PBE+D3(BJ) gives intermetallic AuGa2 [I4/mcm, #140] a density of electronic states g(E) within roughly 0.4 eV on either side of the Fermi level of 0.344 states/eV per atom.
DFT (PBE) predicts that a neutral Al-on-P antisite in Al2NP [Cm] (under -2.25% of biaxial strain in the (10-10) plane (on the ordered crystal's own axes), 32-atom cell) has an average displacement of first-nearest-neighbor atoms away from the defect site of -0.122 Å and a maximum atomic displacement in the host lattice of 0.765 Å.
r2SCAN meta-GGA gives the LiSbTe2(10-10) surface [P-3m1, #164] (film thickness 14.8 Å) (remark: doubtful: it includes the strain energy of another functional's geometry) a surface energy σ of 0.3 J/m2.
r2SCAN meta-GGA predicts that chromium tantalum oxide (CrTaO4) [I41md, #109] has a heat of formation of -2.8 eV/atom.